Computed values

Formula & Space group & System & Theory & Result \\
\hline
rhodium monosilicide & #62 & He bound to the Rh vacancy, 6 Si and 4 Rh around the helium atom & r²SCAN & shortest He-Si distance 2.38 Å; shortest He-Rh distance 2.81 Å; distance of He from the nearest ideal Rh site (a vacated one) 0.14 Å \\
ruthenium monosilicide & #221 & He interstitial (He$_\text{i}$), He at its preferred site, with 1 Si and 1 Ru in its coordination shell & r²SCAN & shortest He-Si distance 1.53 Å; shortest He-Ru distance 1.84 Å; distance of He from the nearest ideal Si site 0.98 Å \\